First-principles data

Formula & Symmetry & Case & Method & Remark & Result \\
\hline
LaAl$_{3}$O$_{6}$ & C2/c & Sn$_{\mathrm{Al}}$ center & the study of a defect in HSE06 (with r2SCAN's lattice and size correction) & - & donor level below the CBM (HSE06) 2.33 eV; HSE06 defect acceptor level above the VBM 3.38 eV; deepest defect level from the nearest band edge (HSE06) 2.33 eV \\
BaTa$_{2}$O$_{6}$ & P$\bar{3}$1m & Mo$_{\mathrm{Ta}}$ center & the study of a defect in HSE06 (with r2SCAN's lattice and size correction) & - & donor level below the CBM (HSE06) 3.04 eV; HSE06 defect acceptor level above the VBM 4.39 eV; deepest defect level from the nearest band edge (HSE06) 2.93 eV \\
ordered Cd$_{0.5}$Zn$_{0.5}$SnAs$_{2}$ & I$\bar{4}$ & Bi$_{\mathrm{Cd}}$ center & a hydrogen-like model (on r2SCAN's band mass) & a hydrogen-like estimate & donor level below the CBM (HSE06) 0.00 eV \\
Ag$_{2}$HgGeTe$_{2}$S$_{2}$ & C2 & H$_{\mathrm{i}}$ center & a hydrogen-like model (on r2SCAN+rVV10's band mass) & a hydrogen-like estimate & donor level below the CBM (HSE06) 0.01 eV; deepest defect level from the nearest band edge (HSE06) 0.01 eV \\